Calculated properties

Crystal, Space group, Case, Method, Result
ZrZnPbAl, Pmmm, -1.6% biaxial strain parallel to (001), LDA (VWN), DOS near E_F (about ±0.2 eV) 0.439 states/eV per atom
Fe5PtPdNi3, Amm2, -, HSE06, DOS near E_F (about ±0.2 eV) 0.356 states/eV per atom; spin polarisation near the Fermi level -43.01 %; maximum site-projected spin moment 3.362 μB
W2CrMo, P4/mmm, -, r2SCAN+rVV10, DOS near E_F (about ±0.2 eV) 0.480 states/eV per atom; average band velocity magnitude at E_F 5.465 10⁵ m/s
NbIrCo2, Amm2, -, LDA, DOS near E_F (about ±0.2 eV) 0.828 states/eV per atom
Sr5Ca, P4/mmm, -, HSE06, DOS near E_F (about ±0.2 eV) 1.013 states/eV per atom
orthorhombic NiGe, Pnma, applied [100]–[001] shear of +1.2%, SOGGA11, DOS near E_F (about ±0.2 eV) 0.326 states/eV per atom
CaMgSb, I4/mmm, "-3% uniaxial strain along [001], other dimensions held", optB88-vdW, DOS near E_F (about ±0.2 eV) 0.230 states/eV per atom
AgCu4NiSn2, Pm, +1% biaxial strain parallel to (010), r2SCAN+rVV10, DOS near E_F (about ±0.2 eV) 0.374 states/eV per atom